DFT results

formula & case & functional & remark & result \\
\hline
H-terminated Si0.5Ge0.5(100)-(2×1) with one H per dimer atom & etch step (*Si)SiF3 + HF(g) + H2O(g) → *SiH + H2O(g) + SiF4(g) (HF breaking the last Si-Si back bond, with H2O as the proton's relay; once the site has reacted with 2 HF), before its 2.33 Å bond breaks, the reacting Si has bonded neighbors F at 1.58, 1.59, 1.59 Å and Si at 2.33 Å, simulation cell area 1.22 nm² & HSE06-D3(BJ)//r2SCAN+rVV10 & r2SCAN+rVV10 missed its lab check on barriers; a higher saddle may lie on the way; one random arrangement of the alloy; the saddle covers only a later part of the step & activation barrier (from the adsorbed state) 1.57 eV; transition-state energy (relative to the separated reactants) 0.87 eV \\
amorphous SiO2 surface bearing 4.1 OH groups per nm² & reaction Si(OH)(OtBu)3 → C12H27O4Si* + H* (by O-H scission, opening one of the surface's Si-O bonds; Si(OH)(OtBu)3 = tris(tert-butoxy)(hydroxy)silane), 1.45 nm² of surface per supercell & optB88-vdW//r2SCAN+rVV10 & r2SCAN+rVV10 missed its lab check on barriers; one patch of a glass that a learned potential made; the slab has a lower form & activation barrier (from the adsorbed state) 1.32 eV; transition-state energy (relative to the separated reactants) -0.54 eV \\
GaN(0001) surface with spectator H adatoms away from the reaction site & reaction CH3* + H* → CH4(g) (recombinative desorption) at two neighbouring top atoms (B-CH3 and Ga-H), θ(H) = 3/4, in-plane cell area 1.05 nm² & RPBE//r2SCAN+rVV10 & r2SCAN+rVV10 missed its lab check on barriers & activation barrier (from an intermediate) 2.22 eV; reverse barrier (from an intermediate) 2.55 eV \\
a-WO3 surface (4.1 OH nm⁻²) representing the native oxide of tungsten & reaction O-H* + MoOF4 → O-MoOF3* + HF, 1.46 nm² of surface per supercell & rev-vdW-DF2//r2SCAN+rVV10 & r2SCAN+rVV10 missed its lab check on barriers; an unconfirmed saddle; one patch of a glass that a learned potential made & activation barrier (from the adsorbed state) 0.34 eV; transition-state energy (relative to the separated reactants) -0.46 eV \\
clean Sb-terminated Ge(001)-(2×1) & reaction 2 Sb (top layer) → Sb2(g) + a dimer vacancy (desorption of a group V dimer) at the two atoms of one dimer (bare Sb and bare Sb), slab model with a 2.56 nm² lateral cell & HSE06-D3(BJ)//r2SCAN+rVV10 & not checked against measurements; for the first to leave a perfect terrace; no saddle was found & activation barrier 5.92 eV \\
β-Si3N4(0001) with 6.0 × 10¹⁴ cm⁻² OH and 6.0 × 10¹⁴ cm⁻² NH & reaction O-H* + Ru(cymene)(chd) → O-Ru(cymene)(chd·H)* (Ru(cymene)(chd) = (1,3-cyclohexadiene)(p-cymene)ruthenium), 1.50 nm² of surface per supercell & r2SCAN+rVV10 & this method missed its lab check on barriers; a lower path may exist; the slab has a lower form & activation barrier (from the adsorbed state) 1.56 eV; transition-state energy (relative to the separated reactants) 0.68 eV \\
amorphous Al2O3 & reaction Al-O + NH3 → Al-NH2 + H-O of one molecule with one Al-O bond, at one 1.83 Å bond picked for a low transition state, with the attacked Al bonded to 5 O, and the leaving O to 3 Al at angles of 118° and 148° to the bond & r2SCAN on r2SCAN+rVV10 geometries & barely checked against measurements; a learned potential made the glass; other bonds change too; probably about 0.2 eV too low, to judge by coupled cluster on molecules; the search is unsure in glasses with a metal & activation barrier (from the molecule's lowest state beside the bond) 0.82 eV \\
Cl-passivated Si(001)-(2×1) with −1.5% biaxial in-plane strain & reaction SiH4(g) + Cl* → H* + SiH3Cl(g) (exchange with a surface group; the two bonds swap partners) at a surface Si atom, slab model with a 2.29 nm² lateral cell & ωB97M-V//r2SCAN+rVV10 with a CCSD(T) cluster correction & not checked against measurements & activation barrier (from the adsorbed state) 1.78 eV; transition-state energy (relative to the separated reactants) 1.63 eV; reverse barrier (from the adsorbed products) 1.61 eV \\
amorphous Al2SiO5 & reaction Si-O + NH3 → Si-NH2 + H-O of one molecule with one Si-O bond, at one 1.6 Å bond picked for a low product, with the attacked Si bonded to 4 O, and the leaving O to 1 Si and 1 Al at an angle of 156° to the bond & r2SCAN+rVV10 & barely checked against measurements; a learned potential made the glass; other bonds change too; probably about 0.2 eV too low, to judge by coupled cluster on molecules; the search is unsure in glasses with a metal; the highest of 3 saddles; includes the molecule's move from another atom, where it may react more easily; a higher saddle may lie on the way & activation barrier (from the molecule's lowest state beside the bond) 2.30 eV \\
a-HfO2 surface, OH coverage 6.7 nm⁻² & etch step *Hf + *OH + HF(g) → *Hf-F + H2O(g) (HF turning OH into H2O), periodic surface cell, 1.19 nm² in area & HSE06-D3(BJ)//r2SCAN+rVV10 & not checked against measurements; one patch of a glass that a learned potential made; other bonds change too & activation barrier (from an intermediate) 0.27 eV; transition-state energy (relative to the separated reactants) -0.74 eV; reverse barrier (from the adsorbed products) 0.66 eV \\
bare bixbyite In2O3(111) & ligand transfer O* + SOCl2 → O-SOCl* + Cl*, which hands Cl to a top In atom (originally bonded to 5 O), 1.78 nm² cell & ωB97M-V//r2SCAN+rVV10 & not checked against measurements; the barrier may be largely the molecule's release from another site; the ligand ends on another atom & activation barrier (from the adsorbed state) 0.77 eV; transition-state energy (relative to the separated reactants) -0.27 eV; reverse barrier 2.54 eV \\
stepped (0001) surface of 4H-SiC (bilayer step height), all other surface sites capped by H & reaction N2(g) → N2* (addition to dangling bonds; one N atom bonds to each site) at an atom of a step's edge and a top atom bonded to it (bare C and bare Si), slab model with a 2.62 nm² lateral cell & RPBE//r2SCAN+rVV10 & r2SCAN+rVV10 missed its lab check on barriers & activation barrier (from the adsorbed state) 1.24 eV; transition-state energy (relative to the separated reactants) 1.36 eV; reverse barrier 0.05 eV; overall barrier (largest rise from any state to a later one) 1.36 eV \\